Calculated properties

monoclinic gallium sesquioxide, As dopant on a Ga site, charge +1, spin 1/2, on the Ga site with 4 O at a mean 1.84 Å, about Cs symmetry, nucleus: Ga with 6 O at 1.91 to 2.10 Å, 3.52 Å from the atom with the most spin, mean of 2 alike by r2SCAN on HSE06 geometries (remark: this charge is never the stable one) → ⁶⁹Ga nuclear quadrupole coupling eQV_zz/h 11.9 MHz, ∫(ρ↑ − ρ↓) dV over the atom's Voronoi cell 0.004 electrons
wurtzite gallium mononitride (space group P6$_{3}$mc, hexagonal), defect pair of a Sc dopant on a Ga site and a Fe dopant on a Ga site, charge +1, spin 2, about C1 symmetry, nucleus: Ga with 4 N at 1.93 to 1.99 Å, 3.19 Å from the atom with the most spin by DD-PBE0 on HSE06 geometries → ⁶⁹Ga nuclear quadrupole coupling eQV_zz/h 15.7 MHz, ∫(ρ↑ − ρ↓) dV over the atom's Voronoi cell 0.013 electrons